Q: What does r2SCAN+rVV10 give for one Ar atom on free-standing monolayer h-BN with a ten-atom pore (two fused rings) whose 8 edge atoms are each terminated by one H (permeation TS, relaxed defect asymmetric about the sheet plane, one side designated upper)?
A: The pore widening as mean in-plane displacement of the nearest H atoms away from the guest is 0.12 Å.

Task: estimate the PBE0-D4//rev-vdW-DF2 result for solid Sn(PMe3)2Cl4 (P21/c molecular crystal with 2 formula units in the primitive unit cell) (remark: the same calculation in rev-vdW-DF2 missed its lab check on differences between like compounds; melting and decomposition are ignored; this method overstates metal-organics' vapor pressures, on average over tenfold; a very soft mode may overstate the entropy and pressure).
Answer: base-10 logarithm of the vapor pressure in Pa at 200 °C 1.8

Task: estimate the DFT-r2SCAN result for a near-interface Ga dangling bond with three N back-bonds at Al₂O₃/Al₀.₂₅Ga₀.₇₅N(0001) (0.9 Å into the Al0.25Ga0.75N from interface 1, the Ga face, (0001), of Al0.25Ga0.75N against Al2O3, total charge 0, reaction: among the atoms of Ga-F + H2O, a step that breaks Ga-F, O-Al, Al-F and O-H and forms O-H, Al-O and Al-F) (remark: one path at one site in one model; not checked against measurements).
Answer: energy of the final configuration relative to an isolated uncharged passivated centre and one H₂O molecule in vacuum 0.23 eV

Q: What does HSE06 at r2SCAN's lattice give for a Si_In-V_In pair in zincblende indium phosphide (charge -1, C1 symmetry, local vibrational mode: the 3rd highest of 7)?
A: The harmonic wavenumber for a supercell of 64 lattice sites with single-k-point sampling is 402 1/cm.

Task: estimate the harmonic transition-state theory on optB88-vdW//rev-vdW-DF2 result for Br transfer from adsorbed SiBr₂CH₃ to the Si/Ti-terminated C54-TiSi₂(131) surface (unit cell with a < b < c) to give SiBrCH₃* and Br* (remark: the same calculation in rev-vdW-DF2 missed its lab check on barriers).
Answer: log10 k_f(200 °C) in s⁻¹ 12.5, log10 k_f(300 °C) in s⁻¹ 12.5, log10 k_f(400 °C) in s⁻¹ 12.5 and log10 of the reverse reaction rate per site in s⁻¹ at unit coverages and 300 °C 9.0

Task: estimate the DFT-r2SCAN result for Ir migration by the vacancy mechanism in MoSi2 (space group I4/mmm) (on Mo's site, paired with a vacancy of Mo) (remark: this method missed its lab check; may not be converged with the cell's size; an upper bound).
Answer: extrinsic diffusion activation energy (fixed vacancy concentration) 5.91 eV

Q: What does r2SCAN+rVV10 on rescaled r2SCAN geometries give for O migration by the interstitial mechanism in TaSi2 (space group P6222) (remark: not checked against measurements; reaching this path from the most stable site may cost more; by separate channels that join only at a higher energy)?
A: The migration energy E_m within the (001) plane excluding ZPE is 0.48 eV and the activation energy for migration in the (001) plane including r2SCAN zero-point energy is 0.47 eV.

Q: What does DFT-r2SCAN give for an O vacancy with added F near the interface of amorphous HfO2 on amorphous InGaZnO4 (2.0 Å into the amorphous InGaZnO4 from interface 2) (remark: one site in one model; a nearby site is lower; a lower state of another sort isn't counted; a lower structure may be missing; not checked against measurements)?
A: The binding energy relative to interstitial F 5.0 Å into amorphous InGaZnO₄, bound positive, Fermi level at the amorphous InGaZnO₄ valence band edge is 1.32 eV, the binding energy (positive if bound) relative to interstitial F 5.0 Å into the amorphous InGaZnO₄, Fermi level at mid-gap of amorphous InGaZnO₄ is 1.32 eV and the binding energy relative to interstitial F 5.0 Å into amorphous InGaZnO₄, bound positive, Fermi level at the amorphous InGaZnO₄ conduction band edge is 1.32 eV.

Task: estimate the r2SCAN+rVV10 result for the etch step (*O)3SiF + HF(g) → (*O)2SiF2 + *OH (HF breaking the Si-O back bond; biaxially strained by +4%) on α-cristobalite SiO2(101) with 4.9 single silanols per nm² (1.76 nm² cell).
Answer: Δμ_z per cell (surface with adsorbed products − initial surface, z pointing out of the surface) 0.04 e Å

Q: What does DFT-PBEsol give for the band of the rock of CH3 bonded to N (the highest in wavenumber of 4 such; one mode per cell) at the reacting site after the step SiMe3(NMe2) → SiMe3* + NMe2* on adsorbate-free Al(111) (lateral cell size 1.1 nm²) (remark: not checked against measurements; the product may have lower forms)?
A: The per-cell infrared absorption intensity for light polarized normal to the surface is 2.7 km/mol.

Task: estimate the DFT-r2SCAN result for P on Ge's site next to a vacancy of Ge in α-quartz GeO2 (space group P3121) (charge -1) (remark: such values missed their lab check).
Answer: defect-induced change in the 2p binding energy of one germanium atom 3.2 Å from the center of the defect (initial-state model, relative to the perfect crystal) -0.23 eV, defect-induced change in the 1s binding energy of one oxygen atom 3.4 Å from the center of the defect (initial-state model, relative to the perfect crystal) -0.64 eV, defect-induced change in the 2p binding energy of one germanium atom 3.5 Å from the center of the defect (initial-state model, relative to the perfect crystal) -0.82 eV, defect-induced change in the 1s binding energy of one oxygen atom 3.6 Å from the center of the defect (initial-state model, relative to the perfect crystal) -0.54 eV, defect-induced change in the 1s binding energy of one oxygen atom 3.8 Å from the center of the defect (initial-state model, relative to the perfect crystal) -0.20 eV and defect-induced change in the 1s binding energy of one oxygen atom 3.9 Å from the center of the defect (initial-state model, relative to the perfect crystal) -0.46 eV

Task: estimate the RPBE at r2SCAN's lattice result for a Si_Y-V_O pair in cubic yttrium oxide (space group Ia3̄) (charge +3, C1 symmetry, local vibrational mode: the 3rd highest of 4, mainly a stretch of O-Si) (remark: its lab check passed, but had no case like this).
Answer: mode frequency (harmonic) 747 1/cm

Task: estimate the optB88-vdW//rev-vdW-DF2 result for the reaction IrCp(CO)2(g) + 5/2 NH3(g) → Ir(s) + 5/2 C2H4(g) + 2 CO(g) + 5/4 H2(g) + 5/4 N2(g) (remark: this method missed its lab check, putting depositions too far uphill).
Answer: reaction energy from total electronic energies 2.86 eV, thermodynamic driving force as ΔG of reaction at 200 °C, each gas at 1 bar -0.10 eV, thermodynamic driving force as ΔG of reaction at 300 °C, each gas at 1 bar -0.60 eV and thermodynamic driving force as ΔG of reaction at 400 °C, each gas at 1 bar -1.11 eV

Task: estimate the DFT-r2SCAN result for an O atom (bonded to 1 Ga and 2 Zn at 1.80 to 1.94 Å) in gallium zinc oxide (amorphous, 1 Ga per 1 Zn) (melt-quench model no. 3, without defects) (remark: such values missed their lab check; a learned potential made the glass).
Answer: oxygen-17 quadrupolar coupling C_Q 5.25 MHz and electric field gradient asymmetry parameter 0.26

Q: What does r2SCAN+rVV10 give for InMe3 adsorbed on hydroxylated monoclinic ZrO2(-111), with 2.3 terminal OH, 2.3 bridging OH and 2.3 H2O per nm² (coverage 0.75 × 10¹⁴ cm⁻², molecular state) (remark: a bond of the surface opens)?
A: The distortion energy of the surface on adsorption is 0.46 eV, the molecular deformation energy on adsorption is 0.21 eV, the interaction energy of the deformed adsorbate and surface is -1.80 eV and the nonlocal correlation contribution to the adsorption energy (dispersion) is -0.50 eV.

Task: estimate the HSE06 on r2SCAN geometries result for an O atom (bonded to 2 In and 1 Ga; 3.11 Å from the defect) at interstitial H (charge -1; as a hydroxyl; nearest metals Zn at 2.4 Å, In at 2.7 Å, In at 3.1 Å, Ga at 3.1 Å and Ga at 3.2 Å) in amorphous In-Ga-Zn-O (In:Ga:Zn = 4:1:1) (remark: such values missed their lab check; a learned potential made the glass; it may ionize in a larger cell; metals trap two of the electrons, and in HSE06 such forms are almost never as stable as charge +1; includes a lasting rearrangement of the glass).
Answer: oxygen-17 quadrupolar coupling C_Q 5.32 MHz